- monoclinic Mg4SnZnO6 (P2/m, monoclinic): GGA-PBEsol hole mass (harmonic mean over directions) 1.653 m_e
- tetragonal Pb2ZrSnO6 (P4/mmm, tetragonal): GGA-PBE (remark: doubtful: it includes the strain energy of another functional's geometry) formation energy -1.84 eV/atom
- monoclinic Ag3Au2InSn2 (Pm, monoclinic), [001] axis strained uniaxially by -0.8%: r²SCAN volume 20.7 Å³/atom
- ordered In0.75Ga0.25Te, isolated sheet: GGA-PBE electron affinity 4.13 eV
- monoclinic Rb2GeSe3 (C2/m, monoclinic), [001] axis strained uniaxially by -1.6%: CHGNet 0.3.0 (machine-learned potential) energy relative to the unstrained cell 0.209 meV/atom, uniaxial stress, positive in tension -0.114 GPa
- monoclinic MnFe3 (C2/m, monoclinic), +1% biaxial strain parallel to (001): MEAM (force field) volume 12.0 Å³/atom
- triclinic cadmium indium telluride (CdIn2Te4) (P1, triclinic): DFT-LDA (remark: doubtful: it includes the strain energy of another functional's geometry) formation energy -0.27 eV/atom
- Zn2SSe (P3m1), -4.5% biaxial strain in the (0001) plane: GW (G0W0 from LDA) calculated smallest direct gap 1.987 eV
- Zn3O2S (Imm2), at 3 GPa: DFT-LDA volume 13.2 Å³/atom
- trigonal ScGe2SbS5 (P3m1, trigonal): rev-vdW-DF2 electron effective mass 0.74 m_e
- cubic NbW (Pm-3m, cubic): GGA-PBEsol density 13.96 g/cm³, mean distance to the nearest neighbour 2.776 Å, lattice constant a 3.205 Å, shortest distance from W to another atom 2.776 Å
- Cd2GeSiN4 (P21): GGA-PBEsol electron effective mass 0.22 m_e